Simulation summary

Calculations on the orthorhombic GeNb2Mo4S12 (010) surface (space group Pnnm, No. 58) (against: TiO2) with HSE06, as a correction to r2SCAN yield an ionisation energy by HSE06 of 5.29 eV and an electron affinity by HSE06 of 4.11 eV.
With HSE06, as a correction to r2SCAN+rVV10, we obtain for the orthorhombic NbOF3 (100) surface (space group Imm2, No. 44) an ionisation energy by HSE06 of 11.02 eV and an electron affinity by HSE06 at the most stable face of 5.77 eV.
Calculations on the orthorhombic BaGeN2 (010) surface (space group Cmce, No. 64) with HSE06, as a correction to r2SCAN+rVV10 yield an ionisation energy by HSE06 of 2.47 eV and an electron affinity by HSE06 at the most stable face of -1.00 eV.
With HSE06, as a correction to r2SCAN+rVV10, we obtain for the (010) face of orthorhombic barium cadmium oxide (Ba2CdO3) (space group Imm2, No. 44) an ionisation energy by HSE06 of 3.38 eV and an electron affinity by HSE06 at the most stable face of 1.12 eV.
Calculations on the (010) surface of BiScO4 (space group Cmmm) with HSE06, as a correction to r2SCAN+rVV10 yield an ionisation energy by HSE06 of 8.60 eV and an electron affinity by HSE06 at the most stable face of 6.81 eV.
Calculations on the monoclinic ordered Sn0.25Ge0.75Se (100) surface (space group Pm, No. 6) (against: TiO2) with HSE06, as a correction to r2SCAN+rVV10 (remark: from the mean of two unlike faces) yield an ionisation energy by HSE06 of 4.95 eV and an electron affinity by HSE06 of 3.77 eV.
With HSE06, as a correction to r2SCAN+rVV10, we obtain for the (102) surface of PbF3 (space group P42/mcm) an ionisation energy by HSE06 of 9.07 eV and an electron affinity by HSE06 at the most stable face of 5.58 eV.
Calculations on the (-211) surface of PbLa6O4(PO4)4 (space group P-1) (against: InP) with HSE06, as a correction to r2SCAN (remark: about 1.1 eV less on a face of like energy) yield an ionisation energy by HSE06 of 7.21 eV and an electron affinity by HSE06 of 1.43 eV.
With HSE06, as a correction to r2SCAN+rVV10, we obtain for the (101) surface of Na3NbSe4 (space group P-421c) (against: InP) (remark: about 1.5 eV more on a face of like energy) an ionisation energy by HSE06 of 4.81 eV and an electron affinity by HSE06 of 2.78 eV.
With HSE06, as a correction to r2SCAN, we obtain for the (010) face of orthorhombic barium tantalum oxide (Ba2Ta2O7) (space group Cmcm, No. 63) (atoms: as cut) an ionisation energy by HSE06 of 5.39 eV and an electron affinity by HSE06 of 0.89 eV.
With HSE06, as a correction to r2SCAN+rVV10, we obtain for the (0001) face of rhombohedral sodium praseodymium telluride (NaPrTe2) (space group R-3m, No. 166) (remark: about 1.4 eV more on a face of like energy; 4f levels left out) an ionisation energy by HSE06 of 3.81 eV and an electron affinity by HSE06 of 2.09 eV.
Calculations on the (10-1) surface of V2W2O11 (space group P-1) with HSE06, as a correction to r2SCAN+rVV10 (remark: a learned potential puts a cut that couldn't be used 0.18 J/m² lower) yield an ionisation energy by HSE06 of 8.97 eV and an electron affinity by HSE06 of 6.57 eV.